DFT results

crystal & symmetry & case & theory & remark & result \\
\hline
SrNi$_{2}$In$_{2}$(110) slab & #12 & 11.4 Å film & DFT-HSE06 & - & electron work function 3.89 eV \\
Ge$_{2}$O$_{3}$ & - & Se$_\text{O}$ in a sheet, 1 in 18 & rMS-RPBEl & doubtful & electron affinity 2.30 eV \\
Cs$_{2}$OsO$_{2}$F$_{4}$ & #12 & - & SevenNet-0 (machine-learned potential) & without LO-TO splitting & highest optical phonon frequency at Γ 889 cm-1 \\
Sr3CaS4 & P4/mmm & (110) surface, 14.7 Å film & DFT-PBEsol & - & theoretical band-gap energy 2.30 eV \\